DFT results

Crystal	Space group	Case	Functional	Remark	Result
W3MoCo2	Fmm2, no. 42	at the lattice parameters of Nb3MoCo2	rSCAN	-	average DOS within approximately ±0.2 eV of the Fermi level 0.940 states/eV per atom
In2GaP2Sb	I-4m2, no. 119	under 1 GPa pressure	DFT (r2SCAN)	without LO-TO splitting	highest-frequency Γ mode without LO–TO splitting 323 cm-1
Li3Ti3Ir3SnSi2	Imm2	+1.5% biaxial strain in the (100) plane	DSH	-	calculated bandgap energy 1.68 eV
Ca6AgAuGa4	I4/mmm, no. 139	-	HSEsol	-	mean atomic volume 24.0 Å^3/atom
Sr2MgSe3	Immm, no. 71	-	hybrid DFT (HSE06)	-	crystallographic density D_x 4.412 g cm⁻³; mean nearest-neighbor separation 2.912 Å; unit-cell parameter a 4.212 Å; length of lattice vector b 6.134 Å; unit-cell parameter c 12.72 Å; average Sr-site bond length (6 nearest neighbors) 3.078 Å
RuRhCdSn	F-43m	-	r2SCAN+rVV10	-	average DOS within approximately ±0.2 eV of the Fermi level 0.329 states/eV per atom; mean Fermi velocity ⟨v_F⟩ 7.048 10⁵ m/s
niobium trialuminide	R-3m, no. 166	-	DFT (r2SCAN)	-	polycrystalline shear wave velocity 4.184 km/s; θ_D from the mean sound velocity 553.1 K
Na3InI2Cl4	P-1	+3% biaxial strain in the (001) plane	DFT (r2SCAN)	-	mean atomic volume 30.6 Å^3/atom